DFT results

N occupying the oxygen site in amorphous 2:3:1 In-Ga-Zn oxide was studied in DD-PBE0 (remark: a learned potential made the glass; not checked against measurements, and a related check on crystals missed; a single hole may be bound too weakly), where its standard deviation of the effective correlation energy (U) among sites equals 0.74 eV.